| Formula | Space group | Functional | Result |
|---|---|---|---|
| Sr3Au2Si4 | C2/m | r2SCAN meta-GGA | N(EF) with SOC 0.40 per eV per atom |
| thulium orthochromite | Pnma, No. 62 | r²SCAN+U | m*_DOS (electrons) 4.1 m_e; effective density of states in the conduction band at 300 K 2.1e+20 cm⁻³; spacing of the two lowest conduction bands in the spin channel of the CBM 0.00 eV; hole mass 3.8 m_e; m*_DOS,h 8.7 m_e; 300 K effective density of valence-band states NV 6.4e+20 cm⁻³ |
| Tl2UI2Br4 | C2/m, No. 12 | r²SCAN+U | U–Br nearest-neighbor distance 2.77 Å; U–I nearest-neighbor distance 3.05 Å; Tl–Br nearest-neighbor distance 3.44 Å |
| NiPdGe | P4/nmm, No. 129 | r2SCAN meta-GGA | reflectance at a wavelength of 450 nm 49 %; reflectance at a wavelength of 550 nm 52 %; reflectance at a wavelength of 633 nm 54 %; reflectance at a wavelength of 650 nm 55 % |
| La4RhPTe2 | P2/m | r²SCAN+rVV10 | La–Rh nearest-neighbor distance 2.85 Å; La–P nearest-neighbor distance 2.96 Å; La–Te nearest-neighbor distance 3.25 Å |
| 3R-WSe2 | R3m | r²SCAN+rVV10 | tungsten 5d occupation number per atom 5.0; centre of gravity of the occupied W 5d states with respect to the top of the valence band -3.23 eV; selenium 4p occupation number per atom 4.2; centre of gravity of the occupied Se 4p states with respect to the top of the valence band -3.79 eV |
| Rb2LiMnH6 | P-3m1, No. 164 | r2SCAN meta-GGA | formation energy relative to the convex hull 0.0 meV per atom; cohesion energy 2.32 eV per atom; ρ_calc 2.70 g/cm^3 |
| Ca2Ga2GeO7 | P2_1, No. 4 | r²SCAN shifted to the HSE06 gap | refractive index at 589 nm for light polarized along b 1.75; index of refraction for c-polarized light (589 nm) 1.75; refractive index for 589 nm light polarised parallel to the a-axis 1.79 |
| Ti8C3P2N3 | P-3m1 | r2SCAN meta-GGA | plasma frequency ωp 2.56 eV; vF,rms 3.08 ×10⁵ m/s; product of resistivity and mean free path 25.1 ×10⁻¹⁶ Ω m²; lowest Drude plasma frequency 2.08 eV; largest intraband plasma frequency 2.77 eV; resistivity–mean free path product along the best axis 21.3 ×10⁻¹⁶ Ω m² |
| MgZrO3 | Pnma | r2SCAN meta-GGA | mean Bader atomic volume of magnesium 5.2 Å³; mean Bader atomic volume of zirconium 9.9 Å³; mean Bader atomic volume of oxygen 14.1 Å³ |
| GdAgW2O8 | C2/m | HSE06 hybrid DFT | theoretical VBM–CBM gap 4.49 eV |
| RbGaAs2O7 | P-1, No. 2 | r2SCAN meta-GGA | energy offset between the first and second valence bands 0.09 eV |